Calculated properties

KPN2 (space group Fd-3m) was studied in PBEsol, where its bulk modulus equals 175 GPa. HfV2Se6 (space group C2/m) (at the lattice parameters of HfPt2Se6) was studied in LDA, where its density of states within about 0.2 eV of the Fermi level equals 0.697 states/eV per atom, its spin polarisation near the Fermi level equals 82.02 % and its largest spin moment on one atom equals 1.262 μB. Within vdW-DF3-opt2, SrCaIrRh3 (space group R3m) is found to have a density of states within about 0.2 eV of the Fermi level of 1.054 states/eV per atom. Ta4Fe5Ge (space group P4/mmm) (on the lattice of V4Fe5Ge) was studied in LDA, where its net magnetic moment equals 0.32 μB per atom. Within r²SCAN+D3(BJ), C6H16CoN10O8 (space group P-1) (under biaxial strain of +3.6% in the (001) plane, other dimensions fixed) is found to have a largest spin moment on one atom of 2.685 μB. Within HSE06, Cs2UO4 (space group I4/mmm) (biaxially strained by +2.25% in the (001) plane) (remark: doubtful: the k-points may have missed a band edge, or a crossing of bands) is found to have a calculated band gap of 3.74 eV. Within PBEsol, Sr4CuO5 (space group I4/m) is found to have a formation energy of -2.23 eV per atom. Sr2AuZn (space group P21/m) was studied in r2SCAN, where its density of states within about 0.2 eV of the Fermi level equals 0.691 states/eV per atom. Within MACE-MPA-0 (machine-learned potential), MgZr3N4 (space group I4/mmm) is found to have an elastic constant C44 of 129.0 GPa, a Poisson's ratio (Hill average) of 0.235, a longitudinal speed of sound in a polycrystal of 7.891 km/s, a transverse speed of sound in a polycrystal of 4.642 km/s and an elastic Debye temperature of 672.7 K. Within evGW0@r²SCAN, La3AgO6 (space group P2/m) is found to have a calculated smallest direct gap of 3.013 eV. Y3IrCuNiAl3 (space group P-62c) was studied in SevenNet-0 (machine-learned potential), where its formation energy equals -0.68 eV per atom. Within optB88-vdW, IrSiP (space group Pmn21) is found to have a calculated band gap of 0.00 eV. BaCu2O2 (space group I41/amd) (at the lattice parameters of SrCu2O2) was studied in r²SCAN+D4, where its mean electron effective mass equals 0.34 electron masses. Within HSE06, NiAg6Al (space group P4/mmm) is found to have a volume of 16.3 Å³ per atom. Within PBEsol, Y2PtPd3 (space group R-3m) is found to have a formation energy of -0.90 eV per atom. Within LDA, CaRh5 (space group P6/mmm) is found to have a density of states within about 0.2 eV of the Fermi level of 1.491 states/eV per atom. Li2PtCl6 (space group Fm-3m) was studied in HSE06, where its calculated smallest direct gap equals 3.124 eV. Within r2SCAN, Ti3VCrN5 (space group R3m) (+2% biaxial strain in the (0001) plane) is found to have a density of states within about 0.2 eV of the Fermi level of 0.486 states/eV per atom, a spin polarisation near the Fermi level of 23.76 % and a largest spin moment on one atom of 2.429 μB. PtTa2S2Se4 (space group P3m1) was studied in r²SCAN+D3(BJ), where its formation energy equals -0.56 eV per atom. Within r2SCAN, TaVAl6 (space group Cmmm) (biaxially strained by -2% in the (010) plane) is found to have a lattice constant a of 5.257 Å, a lattice constant b of 16.17 Å, a lattice constant c of 8.213 Å, a density of 5.619 g/cm³, a mean distance to the nearest neighbour of 2.621 Å and a shortest distance from V to its first shell of neighbours of 2.629 Å. Fe6CoPtNi4 (space group Amm2) was studied in r2SCAN, where its net magnetic moment equals 1.88 μB per atom. In the lab, ZnS (phase not stated) shows an electron mass of 0.28 m_e (at Γ). 9R-ZnS (space group R3m) was studied in HSE06, where its mean electron effective mass equals 0.20 electron masses. Within r2SCAN, Sr2CdZnO2Se2 (space group P3m1) is found to have a mean electron effective mass of 0.22 electron masses. Within PBEsol, ScCr2AlO6 (space group R3) (uniaxial [0001] strain of +1.6%) is found to have a volume of 9.8 Å³ per atom.